{"compound": "Ti5Si3(0001) on top of Bi4Se3(0001)", "method": "r2SCAN+rVV10", "work of interfacial separation [J m-2]": 2.28, "shortest interatomic distance across the interface [Å]": 2.53, "ΔΦ (Ti5Si3 relative to Bi4Se3) [eV]": -2.07}
{"compound": "Hf2Si(001) on top of WN(10-10)", "method": "r2SCAN+rVV10", "work of interfacial separation [J m-2]": 4.39, "shortest interatomic distance across the interface [Å]": 2.16, "ΔΦ (Hf2Si relative to WN) [eV]": -0.64}
{"compound": "V2B3(010) on top of ZnTe(110)", "method": "r2SCAN+rVV10", "remark": "this method failed a lab check: work of separation", "work of interfacial separation [J m-2]": 2.01}
{"compound": "Nb3B4(001) on top of BaSrTi2O6(100) [perovskite (110)]", "method": "r2SCAN+rVV10", "remark": "this method failed a lab check: work of separation", "work of interfacial separation [J m-2]": 2.42}
{"compound": "NdZn(110) on top of Mo3Te4(01-12)", "method": "r2SCAN+rVV10", "work of interfacial separation [J m-2]": 1.56, "shortest interatomic distance across the interface [Å]": 2.64, "ΔΦ (NdZn relative to Mo3Te4) [eV]": -1.72}
{"compound": "Pd3S(110) on top of cubic GaN(110)", "method": "r2SCAN+rVV10", "remark": "this method failed a lab check: work of separation", "work of interfacial separation [J m-2]": 2.03}
{"compound": "rhombohedral MoS2(0001) on top of SnSe(100) (Pnma)", "method": "r2SCAN+rVV10", "work of interfacial separation [J m-2]": 0.36, "shortest interatomic distance across the interface [Å]": 3.39, "interface dipole [eV]": 0.21}
{"compound": "Pd2Si(11-21) on top of Cu3Sn(100)", "method": "r2SCAN+rVV10", "work of interfacial separation [J m-2]": 2.59, "shortest interatomic distance across the interface [Å]": 2.34, "ΔΦ (Pd2Si relative to Cu3Sn) [eV]": 0.36}
{"compound": "CoS2(100) on top of Cs2S3(010)", "method": "r2SCAN+rVV10", "remark": "this method failed a lab check: work of separation", "work of interfacial separation [J m-2]": 0.40}
{"compound": "Pt6Si5(001) on top of TiAlN2(001) [rock salt (100)]", "method": "r2SCAN+rVV10", "work of interfacial separation [J m-2]": 2.73, "shortest interatomic distance across the interface [Å]": 2.44, "ΔΦ (Pt6Si5 relative to TiAlN2) [eV]": 3.47}
{"compound": "Pbam Bi2Al4O9(010) on P63/mmc WS2(0001)", "method": "r2SCAN+rVV10", "work of interfacial separation [J m-2]": 0.18, "shortest interatomic distance across the interface [Å]": 3.45, "interface dipole [eV]": 0.00}
{"compound": "Cu2ZnSiTe4(110) on top of Si2CN4(100)", "method": "r2SCAN+rVV10", "work of interfacial separation [J m-2]": 0.45, "shortest interatomic distance across the interface [Å]": 1.92, "interface dipole [eV]": -0.15}
{"compound": "Ge4As2Te7(0001) on top of In4Sn3O12(001)", "method": "r2SCAN+rVV10", "work of interfacial separation [J m-2]": 0.44, "shortest interatomic distance across the interface [Å]": 2.66, "interface dipole [eV]": -0.70}
{"compound": "CuAlS2(110) on top of CuGaS2(110)", "method": "r2SCAN+rVV10", "work of separation (WoS) [J m-2]": 1.49, "shortest interatomic distance across the interface [Å]": 2.26, "interface dipole [eV]": 0.09}
{"compound": "Fm-3m Tl2PtCl6(100) on P21/c Ag2SiS3(001)", "method": "r2SCAN+rVV10", "work of interfacial separation [J m-2]": 0.42, "shortest interatomic distance across the interface [Å]": 2.74, "interface dipole [eV]": -0.50}
{"compound": "P-4m2 AlGaAs2(100) [zincblende (110)] on F-43m AlAs(110)", "method": "r2SCAN+rVV10", "work of separation (WoS) [J m-2]": 1.99, "shortest interatomic distance across the interface [Å]": 2.45, "interface dipole [eV]": 0.00}
{"compound": "AlInN2(010) [wurtzite (10-10)] on top of YNbO4(010)", "method": "r2SCAN+rVV10", "work of interfacial separation [J m-2]": 1.37, "shortest interatomic distance across the interface [Å]": 2.15, "interface dipole [eV]": -0.07}
{"compound": "Os(0001) on MgO(001) (rock salt structure)", "method": "r2SCAN+rVV10", "remark": "this method failed a lab check: a work of adhesion's change between two substrates", "work of separation (WoS) [J m-2]": 0.73, "work of adhesion (capped at twice the metal surface energy) [J m-2]": 0.73, "wetting angle θ [deg]": 143}
{"compound": "Sb(0001) on top of Ba3Nb2O8(0001)", "method": "r2SCAN+rVV10", "remark": "this method failed a lab check: work of separation", "work of interfacial separation [J m-2]": 0.23}
{"compound": "Au(100) on top of PbZrO3(001)", "method": "r2SCAN+rVV10", "remark": "this method failed a lab check: work of separation", "work of interfacial separation [J m-2]": 1.12}
{"compound": "Fe(111) on top of hexagonal CdS(10-10)", "method": "r2SCAN+rVV10", "remark": "this method failed a lab check: work of separation", "work of interfacial separation [J m-2]": 1.95}
{"compound": "Nb5N6(0001) on top of Co2AlSi2(0001)", "method": "r2SCAN+rVV10", "work of interfacial separation [J m-2]": 2.31, "shortest interatomic distance across the interface [Å]": 2.54, "ΔΦ (Nb5N6 relative to Co2AlSi2) [eV]": -1.57}
{"compound": "Fm-3m MgO(100) on Fm-3m PbS(100)", "method": "r2SCAN+rVV10", "work of interfacial separation [J m-2]": 0.51, "shortest interatomic distance across the interface [Å]": 2.98, "interface dipole [eV]": 0.10}
{"compound": "TiO2-terminated SrTiO3(001) covered by Sb(0001)", "method": "r2SCAN+rVV10", "remark": "this method failed a lab check: a work of adhesion's change between two substrates", "work of separation (WoS) [J m-2]": 0.42, "work of adhesion (capped at twice the metal surface energy) [J m-2]": 0.42}